{"compound": "InAlP₂", "space_group": "P4̄m2", "system": "niobium replacing aluminum", "method": "DFT (r2SCAN)", "Bader charge of the Nb atom (defect charge +2) [e]": 1.62, "Bader charge of the Nb atom (defect charge +1) [e]": 1.50, "Bader charge of the Nb atom (defect charge 0) [e]": 1.35, "Bader charge of the Nb atom (defect charge -1) [e]": 1.19}